formula; space group; system; theory; remark; calculated E_g [eV]; experimental value
Mg2ZrTiO6; I4mm, No. 107; under 5 GPa; HSE; -; 4.24; -
WC-type molybdenum monocarbide; -; under 10 GPa; GGA-PBEsol; -; 0.00; MoC (phase not stated) at ambient pressure: band gap 0 eV (a metal, no gap)
Ta3AlC2; P63/mmc; -; LAK; -; 0.00; -
Ti3AlB2; P6_3/mmc, No. 194; lattice fixed to that of Ti3AlC2; optB88-vdW; -; 0.00; -
Hf2WMo3N6; P3m1, No. 156; -; SCAN; -; 0.00; -
GeCO4; Cc, No. 9; lattice fixed to that of SiCO4; GGA-PBEsol; -; 4.30; -
NaInS2; R-3m, No. 166; -; mBJ; -; 3.21; band gap 2.3 eV
CsRbCd2F6; Fm-3m, No. 225; uniaxial strain ε = +1% along [111]; HSE06@PBE; -; 5.09; -
ordered Hf0.5Ti0.5O2; Cmmm, No. 65; -; r²SCAN0; -; 4.60; Hf0.5Ti0.5O2 (orthorhombic, Pbcn): optical gap 3.42 eV (film, annealed, indirect allowed transition, XPS Hf:Ti 0.38:0.62, optical absorption)
ordered W0.5Mo0.5Te2; -; atomically thin sheet, in-plane strain: +1.6%, biaxial; GGA-PBE; doubtful: the k-points may have missed a band edge, or a crossing of bands; 0.92; -
HfGe2Si3N8; Cm, No. 8; uniaxial strain ε = +0.8% along [001]; GGA-PBEsol; -; 1.49; -
LiScZn4Ge4; P4mm, No. 99; lattice fixed to that of LiLaZn4Ge4; optB88-vdW; -; 0.00; -
Tl3AsSe2S; Cm; +1.5% biaxial strain in the (001) plane; HSE06@PBE; -; 0.75; -
antimony(III) sulfide (Sb2S3); -; atomically thin sheet, -2% in-plane uniaxial strain perpendicular to the shortest lattice vector; HSE; -; 1.73; -
indium monotelluride (InTe); -; atomically thin sheet, lattice fixed to that of InSe; HSE; -; 1.79; -
Sc2HfNbAg4; Pmm2, No. 25; -; GGA-PBEsol; -; 0.00; -